crystal	case	functional	remark	¹⁷O C_Q [MHz]	EFG tensor asymmetry
amorphous InGaZnO4 quenched at 270 K/ps	O atom (of a hydroxyl; neighbours Ga at 1.87 Å (which has 4 O), In at 2.26 Å (6 O); H at 0.983 Å; 0.98 Å from the defect) at interstitial H (charge +1; as a hydroxyl; nearest metals Ga at 2.4 Å, Ga at 2.6 Å, In at 2.7 Å, In at 2.8 Å and Ga at 2.9 Å)	r2SCAN	such values missed their lab check; a learned potential made the glass; the sign means little, as η is near 1	5.58	0.85